Q: What does r2SCAN+rVV10 give for YInBr6 (space group #5)?
A: The vibrational Helmholtz free energy at 50 K is 19 meV atom⁻¹, the vibrational Helmholtz free energy at 100 K is 11 meV atom⁻¹, the vibrational Helmholtz free energy at 200 K is -19 meV atom⁻¹, the vibrational Helmholtz free energy at 298 K is -60 meV atom⁻¹, the vibrational Helmholtz free energy at 600 K is -231 meV atom⁻¹ and the vibrational Helmholtz free energy at 1000 K is -517 meV atom⁻¹.

Task: estimate the r2SCAN result for pyrochlore Y2Pt2O7.
Answer: vibrational Helmholtz free energy at 50 K 70 meV atom⁻¹, vibrational Helmholtz free energy at 100 K 69 meV atom⁻¹, vibrational Helmholtz free energy at 200 K 61 meV atom⁻¹, vibrational Helmholtz free energy at 298 K 46 meV atom⁻¹, vibrational Helmholtz free energy at 600 K -35 meV atom⁻¹ and vibrational Helmholtz free energy at 1000 K -197 meV atom⁻¹